Computed values

optB88-vdW//rev-vdW-DF2 predicts that the reaction Al(N(CH3)3)* → Al* + N(CH3)3* on Rh(111) precovered with 9.9 AlCl per nm² (1.01 nm² cell) (remark: the same calculation in rev-vdW-DF2 missed its lab check on clean surfaces' barriers; the surface itself rearranges; the layer rearranges into a higher form than its reference, and a lower one may exist; an adsorbed state may be short-lived; the saddle has no imaginary mode on a rigid slab) has an energy barrier for the surface reaction from the adsorbed initial state of 0.67 eV.
optB88-vdW//rev-vdW-DF2 gives N(CH3)2 ligand loss from Al(N(CH3)2)Cl* to give AlCl* and N(CH3)2* on the Al-terminated (100) surface of NiAl (remark: the same calculation in rev-vdW-DF2 missed its lab check) an energy barrier for the surface reaction from the adsorbed initial state of 0.81 eV.
r²SCAN+rVV10//rev-vdW-DF2 gives the reaction Ru(cymene)(chd)* → Ru(cyclo[CH2CHCHCHCHCH])(cymene)* + H* on Ru(10-15) precovered with 5.9 CO per nm² (1.69 nm² cell, chd: 1,3-cyclohexadiene, cymene: p-cymene) (remark: the same calculation in rev-vdW-DF2 missed its lab check on clean surfaces' barriers; an adsorbate's ring lies on the surface, and has nearly left its metal; the barrier may be too high, as the path starts above the reactants' lowest state) an energy barrier for the surface reaction from the adsorbed initial state of 0.36 eV.
r²SCAN+rVV10//rev-vdW-DF2 gives the reaction Ir(MeCp)(cod)* → Ir(MeCp)* + cod* on Ir(211) precovered with 5.5 H per nm² (1.82 nm² cell, cod: 1,5-cyclooctadiene) (remark: the same calculation in rev-vdW-DF2 missed its lab check on clean surfaces' barriers; an adsorbate's ring lies on the surface, and has nearly left its metal; the barrier may be far too high, as the path may not begin at the reactant's lowest pose; a lower path may have been missed) an energy barrier for the surface reaction from the adsorbed initial state of 0.77 eV.
optB88-vdW//rev-vdW-DF2 gives RuH2(PF3)* → RuH2* + PF3* on Al/Ru-terminated RuAl(110) (remark: the same calculation in rev-vdW-DF2 missed its lab check; a ligand is bound by another atom than usual; the saddle has no imaginary mode on a rigid slab) an energy barrier for the surface reaction from the adsorbed initial state of 0.12 eV.
rev-vdW-DF2 predicts that the reaction CH3CH2I* → CH2CH2I* + H* on Mo(110) precovered with 3.6 PF3 per nm² (1.12 nm² cell) (remark: this method missed its lab check on clean surfaces' barriers; the saddle is mainly another motion than the bond's breaking; further bonds break past the saddle) has an energy barrier for the surface reaction from the adsorbed initial state of 0.24 eV and an E_a,rev (from separately adsorbed products) of 0.68 eV.
rev-vdW-DF2 predicts that the SiH3Cl* → SiH2Cl* + H* elementary reaction on Si-terminated PtSi ((011) facet, axes b < a < c) with an Cl precoverage of 6.3 per nm² (1.58 nm² cell) (remark: this method missed its lab check on clean surfaces' barriers) has an energy barrier for the surface reaction from the adsorbed initial state of 0.70 eV and a transition-state energy referenced to the vapor-phase reactant of 0.45 eV.
r²SCAN+rVV10//rev-vdW-DF2 gives the reaction SiBr3* → SiBr2* + Br* on Si-terminated Mo5Si3(110) (remark: the same calculation in rev-vdW-DF2 missed its lab check; further bonds break past the saddle) an energy barrier for the surface reaction from the adsorbed initial state of 0.18 eV.
rev-vdW-DF2 gives hydrogen loss from adsorbed cyclo[CCH2CHCHCHCH2CH2CH] forming cyclo[CCHCH2CH2CHCHCHCH]* and H* on Al/Cu-terminated θ-CuAl2(101) (remark: this method missed its lab check) an energy barrier for the surface reaction from the adsorbed initial state of 1.13 eV.
rev-vdW-DF2 predicts that the reaction CH3CCH2N(CH3)CH3* → N(CH3)2* + CH3CCH2* on Al-terminated Ni2Al3(10-11) (remark: this method missed its lab check) has an energy barrier for the surface reaction from the adsorbed initial state of 0.77 eV.
rev-vdW-DF2 gives SiH2I2* dissociation to SiH2I* + I* on the (111) face of Si-terminated CoSi2 carrying 0.7 diisopropyl-diazabutadiene per nm² (1.49 nm² cell, iPr-dad: 1,4-diisopropyl-1,4-diazabutadiene) (remark: this method missed its lab check on clean surfaces' barriers; DFT didn't follow the whole path) an energy barrier for the surface reaction from the adsorbed initial state of 0.60 eV, an E_a,rev (from separately adsorbed products) of 2.08 eV and a transition-state energy referenced to the vapor-phase reactant of -0.06 eV.
rev-vdW-DF2 gives the surface step CHCCH(ads) → CHC(ads) + CH(ads) on Ni/Si-terminated NiSi(111) with a preadsorbed O coverage of 13.0 nm⁻² (1.16 nm² cell) (remark: this method missed its lab check on clean surfaces' barriers; the surface itself rearranges; the layer rearranges into a lower form than its reference; the layer has a lower arrangement that the search missed; the barrier may be too high, as the path starts above the reactants' lowest state; counts from the reactant's rearranged layer; the top may be too high, as its layer is in a higher form than the reactant's; may include a further rebuilding of the surface) an energy barrier for the surface reaction from the adsorbed initial state of 2.35 eV.
optB88-vdW//rev-vdW-DF2 gives Hf(NH3)F2(ads) → Hf(NH2)F2(ads) + H(ads) on HfN(100) with mixed Hf/N termination (remark: the same calculation in rev-vdW-DF2 missed its lab check; the barrier may be too low, as DFT didn't follow the whole path) an energy barrier for the surface reaction from the adsorbed initial state of 0.58 eV.
rev-vdW-DF2 predicts that the reaction TiCpCl3* → Ti(cyclo[CCHCHCHCH])Cl3* + H* on Al-terminated Al3Ti(110) precovered with 2.9 CH3CH(CH2)CH3 per nm² (1.4 nm² cell) (remark: this method missed its lab check on clean surfaces' barriers; the program warned about an electronic state; the layer rearranges into a higher form than its reference, and a lower one may exist; the search may have missed a lower arrangement of the layer) has an energy barrier for the surface reaction from the adsorbed initial state of 1.12 eV.
rev-vdW-DF2 predicts that the reaction MoH2Cp2* → MoH2(Cp)* + (Cp)* on Si-terminated tetragonal MoSi2(112) precovered with 3.6 N(CH3)2 per nm² (1.65 nm² cell) (remark: this method missed its lab check on clean surfaces' barriers; a lower path may have been missed; DFT didn't follow the whole path) has an energy barrier for the surface reaction from the adsorbed initial state of 1.73 eV and a transition-state energy referenced to the vapor-phase reactant of 1.25 eV.
r²SCAN+rVV10//rev-vdW-DF2 predicts that the reaction Al(CH3CH(CH2)CH3)(dmap)* → Al(CH3CH(CH2)CH3)* + dmap* on Al/Cu-terminated η2-CuAl(001) (axes b < c < a) (dmap: 1-dimethylamino-2-propoxide) (remark: the same calculation in rev-vdW-DF2 missed its lab check; DFT didn't follow the whole path) has an energy barrier for the surface reaction from the adsorbed initial state of 1.59 eV.
rev-vdW-DF2 gives SiI3CH3* decomposition to CH3* and SiI3* over the Si-terminated (210) facet of HfSi (lattice parameters ordered b < c < a) (remark: this method missed its lab check; an adsorbate has partly split; it probably has a faster way to split; only an estimate, as no saddle converged) an energy barrier for the surface reaction from the adsorbed initial state of 0.76 eV.
r²SCAN+rVV10//rev-vdW-DF2 predicts that the reaction CH3CH(CH3)O* → CH3C(CH3)O* + H* on Si/Ti-terminated Ti5Si3(0001) (remark: the same calculation in rev-vdW-DF2 missed its lab check; run without spin, with rev-vdW-DF2's change with spin added; the program warned about an electronic state; the barrier may be too low, as DFT didn't follow the whole path) has an energy barrier for the surface reaction from the adsorbed initial state of 1.13 eV.